cubic AsPdSc in No. 216; LDA (VWN); reciprocal of the direction-averaged inverse hole effective mass: 0.187 m₀
rhombohedral OSe3Sr4 in No. 166; r2SCAN+D3(BJ); reciprocal of the direction-averaged inverse hole effective mass: 0.520 m₀
tetragonal ordered GaP0.6Sb0.4 in No. 119; mTASK; reciprocal of the direction-averaged inverse hole effective mass: 0.170 m₀
tetragonal AlNaO4Sn in No. 82; HSEsol (remark: doubtful); reciprocal of the direction-averaged inverse hole effective mass: 4.304 m₀
Al6PAs2Sb3 in P3m1; v2-sregTM; reciprocal of the direction-averaged inverse hole effective mass: 0.289 m₀
RuNO2F6 in Cmmm; HSE06+D3(BJ) (remark: doubtful); reciprocal of the direction-averaged inverse hole effective mass: 5.422 m₀
rhombohedral Al2O6ScY in No. 148; r2SCAN; reciprocal of the direction-averaged inverse hole effective mass: 1.306 m₀; max. Γ phonon freq. (computed cell): 698.7 cm-1; mixing energy relative to YSc3O6 and YAl3O6 in the R-3 structure: -1.083 meV per atom
rhombohedral CaClNSr in No. 166; r2SCAN+D4; reciprocal of the direction-averaged inverse hole effective mass: 2.699 m₀; energy difference ΔE with respect to the P63mc phase: -4.93 meV per atom
rhombohedral NaPt2S3 in No. 166; r2SCAN+SOC; reciprocal of the direction-averaged inverse hole effective mass: 1.157 m₀
monoclinic C3N6Y2 in No. 12; HISS (remark: doubtful); reciprocal of the direction-averaged inverse hole effective mass: 1.589 m₀
orthorhombic BaPb3Se4 in No. 65; BEEF-vdW (remark: doubtful); reciprocal of the direction-averaged inverse hole effective mass: 0.194 m₀
CsLiAg2Br4 in I222; mBEEF; reciprocal of the direction-averaged inverse hole effective mass: 1.040 m₀